Simulation summary

Within DD-PBE0 on HSE06 geometries, Ti incorporated on the Si sublattice next to a Si-on-C antisite in 4H-SiC (P6₃mc, No. 186) (4H polytype, charge +3, spin 1/2, on the quasi-cubic site of C and the quasi-cubic site of Si, about Cs symmetry, nucleus: Si with 4 C at 1.81 to 1.93 Å, 1 Ti at 2.29 Å and 3 Si at 2.41 to 2.45 Å, part of the defect, 2.29 Å from the atom with the most spin) (remark: the ground state is unsure) is found to have a spin-up minus spin-down electron count in the atom's Voronoi cell of 0.003 electrons.
Mg incorporated on the Hf sublattice next to F incorporated on the O sublattice in m-HfO₂ (charge 0, spin 1/2, on the O site with 3 Hf at a mean 2.08 Å, about C1 symmetry, nucleus: Hf with 7 O at 2.03 to 2.22 Å, 2.17 Å from the atom with the most spin) was studied in DD-PBE0 on HSE06 geometries (remark: this charge is never the stable one), where its spin-up minus spin-down electron count in the atom's Voronoi cell equals -0.011 electrons.